bare monoclinic HfO2(-111), surface Hf atom (bonded to 6 O, and to Cl of the adsorbate; 1.3 Å below the adsorbate-free surface's top heavy atom; one of 2 alike) beside intact adsorbed MoOCl4, coverage 0.76 per nm² / r2SCAN ΔSCF on r2SCAN+rVV10 geometries (remark: its lab check passed, but had no case like this; less sure for a transition metal in a compound) / core-level Hf 4f7/2 binding-energy shift (relative to the substrate's own line) 0.06 eV / initial-state part of the Hf 4f7/2 shift (relative to the substrate's own line) 0.06 eV / final-state (screening) part of the Hf 4f7/2 shift (relative to the substrate's own line) 0.00 eV